Calculated properties

detailed balance with unit sticking on optB88-vdW//rev-vdW-DF2 predicts that the AlF3/Ru(0001) adsorption system (remark: the same calculation in rev-vdW-DF2 missed its lab check on binding energies) has a log10 of the desorption rate constant in s⁻¹ (200 °C) of 0.2, a log10 of the desorption rate constant in s⁻¹ (300 °C) of 3.0 and a log10 of the desorption rate constant in s⁻¹ (400 °C) of 4.9.

DFT (PBEsol) gives wurtzite GaN with Gd on 33.3% of the cation sites ((0001) film at -1% biaxial strain, one quasi-random Ga32Gd16N48 cell) (remark: not checked against measurements) an electromechanical coupling kt² of 5.7 %.